Simulation summary

LAK on r2SCAN geometries gives an O atom (bonded to 3 Ga at 1.82 to 2.19 Å) in glassy Ga2O3 (pristine structure from quench run 6) (remark: such values missed their lab check; a learned potential made the glass; the sign means little, as η is near 1) a quadrupole coupling C_Q of ¹⁷O of 4.40 MHz.

r2SCAN ΔSCF on r2SCAN+rVV10 geometries gives a Ga atom (bonded to 3 C, and to N of the surface) of intact adsorbed GaMe3 on Si(100)-2×1 surface saturated with H–Si–Si–NH2 dimers, all oriented the same way within a row (θ = 0.85 nm⁻²) (remark: its lab check passed, but had no case like this; its calibration, in a metal, may not carry over) a core-level Ga 2p3/2 binding energy (from the vacuum level of the adsorbate-free surface, calibrated to one measured line) of 1120.22 eV.

DFT (PBEsol) predicts that Y-doped anatase TiO2 with 1 Y on the Ti sublattice and 1 Li at interstitial sites per 16 f.u. (lowest-energy configuration found, zero stress, space group P1, axes of the ideal anatase cell with a ≤ b) (remark: not checked against measurements) has a lattice constant a of 3.808 Å, a lattice constant b of 3.825 Å, a lattice constant c of 9.619 Å, a volume per formula unit of 35.03 Å³ and a largest deviation of a cell angle from 90° of 0.1 degrees.

DFT (r2SCAN) gives an In atom (bonded to 5 O; to 6 O without the defect; 2.60 Å from the defect) at an O vacancy (charge +2; the missing O was bonded to 1 In, 1 Ga and 1 Zn; nearest metals Ga at 2.4 Å, Zn at 2.6 Å, In at 2.6 Å, Ga at 2.8 Å and Ga at 2.9 Å) in amorphous oxide with a metal composition of In:Ga:Zn = 1:4:1 (remark: not checked against measurements; a learned potential made the glass; without the cell's charged background, about 0.2 eV higher per unit of positive charge; with the core hole its sign may differ) an initial-state In 1s binding-energy shift (relative to its element's mean in the defect-free film) of 0.06 eV and an initial-state In 1s binding-energy shift (relative to the same atom without the defect) of 0.60 eV.